{"compound": "In6PAs3Sb2", "space_group": "P3m1, No. 156", "system": "ε_biax = +2.4% in the (0001) plane, all other strains zero", "method": "PBE", "mean density of states in a window of roughly ±0.4 eV centred on EF [states/eV per atom]": 0.516, "strain-induced change in total energy [meV/atom]": 10.49, "mean in-plane normal stress in the tension-positive convention [GPa]": 2.677}
{"compound": "rock-salt lead selenide", "space_group": "Fm-3m, No. 225", "method": "GW (G₀W₀@PBE)", "theoretical lowest direct band-gap energy E_dir [eV]": 0.666, "experiment": "smallest direct gap = 0.29 eV (rocksalt, 300 K)"}
{"compound": "Ca2Ni6P5", "space_group": "I4/mmm, No. 139", "system": "under 4 GPa pressure", "method": "r2SCAN", "atomic volume [Å³ per atom]": 13.1}
{"compound": "TiNbCo6", "space_group": "P4/mmm, No. 123", "system": "-1.5% (001) biaxial strain", "method": "PBEsol", "atomic volume [Å³ per atom]": 11.1}